First-principles data

Ge4P5N3 [R3] was studied in PET-OMAD-S (machine-learned potential) (remark: doubtful: the cell and its end members may not have kept one structure), where its ΔE_mix vs. Pa-3 GeN2 and Pa-3 GeP2 equals 132.7 meV per atom.
monoclinic Ge2P3N [P21] was studied in PBEsol (remark: doubtful: the cell and its end members may not have kept one structure), where its ΔE_mix vs. Pa-3 GeN2 and Pa-3 GeP2 equals 103.3 meV per atom.